Simulation summary

Calculations on an O atom (neighbours Ga at 1.90 Å (which has 4 O), Zn at 2.14 Å (4 O), In at 2.18 Å (4 O), Zn at 2.22 Å (4 O); 2.51 Å from the defect) at an O vacancy (charge +2; the missing O was bonded to 1 Ga and 3 Zn; nearest metals Zn at 2.1 Å, Zn at 2.1 Å, Ga at 2.1 Å, Zn at 2.3 Å and Ga at 3.1 Å) in amorphous-phase InGaZnO₄ with r²SCAN ΔSCF (remark: not checked against measurements; a learned potential made the glass; without the cell's charged background, about 0.2 eV higher per unit of positive charge) yield a ΔE_B(O 1s) with respect to the pristine-film O average of 0.83 eV.